When ErPdIn (P-62m, no. 189) is calculated with r²SCAN, the Er 5d electron count per atom (filled states) is 2.0, the barycentre of the filled part of the Er 5d band referenced to the Fermi energy is -2.36 eV, the Pd 4d electron count per atom (filled states) is 9.3, the barycentre of the filled part of the Pd 4d band referenced to the Fermi energy is -3.41 eV, the In 5s electron count per atom (filled states) is 1.1 and the barycentre of the filled part of the In 5s band referenced to the Fermi energy is -5.89 eV.
We ran r²SCAN+rVV10 on K<sub>2</sub>HgPo (Fm-3m, no. 225) and found that its K 3p electron count per atom (filled states) is 6.0, its occupied K 3p band center relative to the valence band maximum is -13.99 eV, its Hg 5d electron count per atom (filled states) is 10, its occupied Hg 5d band center relative to the valence band maximum is -6.36 eV, its Po 6p electron count per atom (filled states) is 5.3 and its occupied Po 6p band center relative to the valence band maximum is -0.71 eV.
We ran r²SCAN on Sc<sub>3</sub>Zn<sub>9</sub>Ga<sub>2</sub> (Immm, no. 71) and found that its Sc 3d electron count per atom (filled states) is 2.2, its barycentre of the filled part of the Sc 3d band referenced to the Fermi energy is -1.62 eV, its Zn 3d electron count per atom (filled states) is 9.9, its barycentre of the filled part of the Zn 3d band referenced to the Fermi energy is -7.57 eV, its Ga 4s electron count per atom (filled states) is 1.5 and its barycentre of the filled part of the Ga 4s band referenced to the Fermi energy is -6.87 eV.
We ran r²SCAN on Li<sub>3</sub>Cu<sub>4</sub>F<sub>12</sub> (Im-3, no. 204) and found that its Cu 3d electron count per atom (filled states) is 9.0, its barycentre of the filled part of the Cu 3d band referenced to the Fermi energy is -3.01 eV, its F 2p electron count per atom (filled states) is 5.7 and its barycentre of the filled part of the F 2p band referenced to the Fermi energy is -4.44 eV.
We ran r²SCAN+rVV10 on CH<sub>6</sub>ClN<sub>2</sub>NaO<sub>2</sub> (Pmn2<sub>1</sub>, no. 31) and found that its C 2p electron count per atom (filled states) is 1.6, its occupied C 2p band center relative to the valence band maximum is -5.69 eV, its O 2p electron count per atom (filled states) is 4.9, its occupied O 2p band center relative to the valence band maximum is -2.94 eV, its N 2p electron count per atom (filled states) is 4.2 and its occupied N 2p band center relative to the valence band maximum is -4.64 eV.
When Ca2Ru2Al (Immm) is calculated with r²SCAN, the Ru 4d electron count per atom (filled states) is 7.7, the barycentre of the filled part of the Ru 4d band referenced to the Fermi energy is -2.08 eV, the Al 3p electron count per atom (filled states) is 2.4 and the barycentre of the filled part of the Al 3p band referenced to the Fermi energy is -2.47 eV.
When Ag<sub>2</sub>PSe<sub>5</sub> (P1, no. 1) is calculated with r²SCAN+rVV10, the Ag 4d electron count per atom (filled states) is 9.8, the barycentre of the filled part of the Ag 4d band referenced to the Fermi energy is -3.84 eV, the P 3p electron count per atom (filled states) is 3.0, the Se 4p electron count per atom (filled states) is 4.3 and the barycentre of the filled part of the Se 4p band referenced to the Fermi energy is -3.21 eV.
We ran r²SCAN+rVV10 on Tl<sub>2</sub>PbMgBr<sub>6</sub> (P2<sub>1</sub>/c, no. 14) and found that its Tl 6s electron count per atom (filled states) is 2.0, its occupied Tl 6s band center relative to the valence band maximum is -3.26 eV, its Tl 6p electron count per atom (filled states) is 0.8, its Pb 6s electron count per atom (filled states) is 2.0, its occupied Pb 6s band center relative to the valence band maximum is -6.46 eV and its Pb 6p electron count per atom (filled states) is 1.3.
We ran r²SCAN on Sr<sub>3</sub>Ga<sub>3</sub>Si<sub>2</sub> (Cmcm, no. 63) and found that its Ga 4s electron count per atom (filled states) is 1.2, its barycentre of the filled part of the Ga 4s band referenced to the Fermi energy is -6.86 eV, its Ga 4p electron count per atom (filled states) is 2.6, its barycentre of the filled part of the Ga 4p band referenced to the Fermi energy is -2.73 eV, its Si 3p electron count per atom (filled states) is 3.4 and its barycentre of the filled part of the Si 3p band referenced to the Fermi energy is -2.81 eV.
We ran r²SCAN on (NH<sub>4</sub>)<sub>2</sub>In<sub>2</sub>B<sub>2</sub>P<sub>4</sub>O<sub>16</sub>(OH)<sub>2</sub> (P-1, no. 2) and found that its In 5p electron count per atom (filled states) is 0.7, its occupied In 5p band center relative to the valence band maximum is -4.40 eV, its B 2p electron count per atom (filled states) is 1.1, its occupied B 2p band center relative to the valence band maximum is -6.41 eV, its P 3p electron count per atom (filled states) is 1.1 and its occupied P 3p band center relative to the valence band maximum is -5.01 eV.
When Zn2GaAl6 (C2/m) is calculated with r²SCAN, the Al 3p electron count per atom (filled states) is 2.2 and the barycentre of the filled part of the Al 3p band referenced to the Fermi energy is -4.43 eV.
When Nb2NiB2 (Cmmm) is calculated with r²SCAN, the Nb 4d electron count per atom (filled states) is 4.2, the barycentre of the filled part of the Nb 4d band referenced to the Fermi energy is -3.11 eV, the Ni 3d electron count per atom (filled states) is 8.7, the barycentre of the filled part of the Ni 3d band referenced to the Fermi energy is -2.12 eV, the B 2p electron count per atom (filled states) is 2.5 and the barycentre of the filled part of the B 2p band referenced to the Fermi energy is -4.56 eV.
When vanadium(IV) oxide(M1) (P2<sub>1</sub>/c, no. 14) is calculated with r²SCAN+U, the V 3d electron count per atom (filled states) is 2.9, the occupied V 3d band center relative to the valence band maximum is -3.47 eV, the O 2p electron count per atom (filled states) is 4.9 and the occupied O 2p band center relative to the valence band maximum is -3.85 eV.
When Ir1 La6 Pt2 Ru1 (R3, #146) is calculated with r²SCAN, the Ir 5d electron count per atom (filled states) is 8.0, the barycentre of the filled part of the Ir 5d band referenced to the Fermi energy is -2.70 eV, the Pt 5d electron count per atom (filled states) is 8.9 and the barycentre of the filled part of the Pt 5d band referenced to the Fermi energy is -3.79 eV.
We ran r²SCAN on Mn2Fe4GeSi (P-4m2) and found that its Mn 3d electron count per atom (filled states) is 5.9, its barycentre of the filled part of the Mn 3d band referenced to the Fermi energy is -2.42 eV, its Fe 3d electron count per atom (filled states) is 6.8, its barycentre of the filled part of the Fe 3d band referenced to the Fermi energy is -2.54 eV, its Ge 4s electron count per atom (filled states) is 1.4 and its barycentre of the filled part of the Ge 4s band referenced to the Fermi energy is -10.11 eV.
When Zr2SeS2 (C2/m) is calculated with r²SCAN, the Zr 4d electron count per atom (filled states) is 2.9, the Se 4p electron count per atom (filled states) is 4.5, the barycentre of the filled part of the Se 4p band referenced to the Fermi energy is -4.04 eV, the S 3p electron count per atom (filled states) is 4.6 and the barycentre of the filled part of the S 3p band referenced to the Fermi energy is -4.58 eV.
When Na<sub>3</sub>Sc<sub>2</sub>PuSe<sub>6</sub> (C2/m, no. 12) is calculated with r²SCAN, the Sc 3d electron count per atom (filled states) is 1.6, the Pu 6d electron count per atom (filled states) is 2.1, the Pu 5f electron count per atom (filled states) is 5.3, the occupied Pu 5f band center relative to the valence band maximum is -0.61 eV, the Se 4p electron count per atom (filled states) is 4.8 and the occupied Se 4p band center relative to the valence band maximum is -2.61 eV.
We ran r²SCAN+U on Np<sub>3</sub>O<sub>7</sub>F (Cmmm, no. 65) and found that its Np 6d electron count per atom (filled states) is 1.4, its occupied Np 6d band center relative to the valence band maximum is -4.21 eV, its Np 5f electron count per atom (filled states) is 3.5, its occupied Np 5f band center relative to the valence band maximum is -1.98 eV, its O 2p electron count per atom (filled states) is 4.5 and its occupied O 2p band center relative to the valence band maximum is -3.19 eV.
When Tl2CdF8 (C2/m) is calculated with r²SCAN, the Tl 6s electron count per atom (filled states) is 0.6, the occupied Tl 6s band center relative to the valence band maximum is -4.83 eV, the Tl 6p electron count per atom (filled states) is 0.5, the occupied Tl 6p band center relative to the valence band maximum is -2.58 eV, the Cd 4d electron count per atom (filled states) is 9.9 and the occupied Cd 4d band center relative to the valence band maximum is -4.58 eV.
When Sc<sub>6</sub>InAs<sub>2</sub>Te<sub>3</sub> (C2/m, no. 12) is calculated with r²SCAN, the As 4s electron count per atom (filled states) is 1.6, the barycentre of the filled part of the As 4s band referenced to the Fermi energy is -11.47 eV, the As 4p electron count per atom (filled states) is 4.1, the barycentre of the filled part of the As 4p band referenced to the Fermi energy is -3.37 eV, the Te 5s electron count per atom (filled states) is 1.7 and the barycentre of the filled part of the Te 5s band referenced to the Fermi energy is -12.39 eV.
We ran r²SCAN+rVV10 on C<sub>14</sub>H<sub>12</sub>N<sub>2</sub>O<sub>3</sub> (P-1, no. 2) and found that its C 2p electron count per atom (filled states) is 2.7, its occupied C 2p band center relative to the valence band maximum is -4.85 eV, its H 1s electron count per atom (filled states) is 0.7, its occupied H 1s band center relative to the valence band maximum is -5.66 eV, its O 2p electron count per atom (filled states) is 4.5 and its occupied O 2p band center relative to the valence band maximum is -3.48 eV.
We ran r²SCAN on MgNi<sub>2</sub>Ga<sub>3</sub> (Cmcm, no. 63) and found that its Ni 3d electron count per atom (filled states) is 8.9, its barycentre of the filled part of the Ni 3d band referenced to the Fermi energy is -2.28 eV, its Ga 4s electron count per atom (filled states) is 1.2, its barycentre of the filled part of the Ga 4s band referenced to the Fermi energy is -6.89 eV, its Ga 4p electron count per atom (filled states) is 2.4 and its barycentre of the filled part of the Ga 4p band referenced to the Fermi energy is -3.95 eV.
We ran r²SCAN on Zr<sub>4</sub>CuO<sub>2</sub> (Cmcm, no. 63) and found that its Zr 4d electron count per atom (filled states) is 2.9, its barycentre of the filled part of the Zr 4d band referenced to the Fermi energy is -2.48 eV, its Cu 3d electron count per atom (filled states) is 9.6, its barycentre of the filled part of the Cu 3d band referenced to the Fermi energy is -3.83 eV, its O 2p electron count per atom (filled states) is 4.8 and its barycentre of the filled part of the O 2p band referenced to the Fermi energy is -7.27 eV.
We ran r²SCAN+U on AgFeP<sub>2</sub>O<sub>7</sub> (P2<sub>1</sub>/c, no. 14) and found that its Ag 4d electron count per atom (filled states) is 9.9, its occupied Ag 4d band center relative to the valence band maximum is -0.87 eV, its Fe 3d electron count per atom (filled states) is 5.6, its occupied Fe 3d band center relative to the valence band maximum is -6.42 eV, its P 3p electron count per atom (filled states) is 1.1 and its occupied P 3p band center relative to the valence band maximum is -6.10 eV.